Calculated properties

(0001)-oriented hcp Ca surface in P63/mmc, #194, 16.0 Å slab; hybrid DFT (HSE06) (remark: doubtful: it includes the strain energy of another functional's geometry); surface energy per unit area 0.46 J/m²
(100)-oriented Y2RhNiAl surface in Imm2, #44, 6.2 Å slab; DFT (LDA) (remark: doubtful: it includes the strain energy of another functional's geometry); surface energy per unit area 1.76 J/m²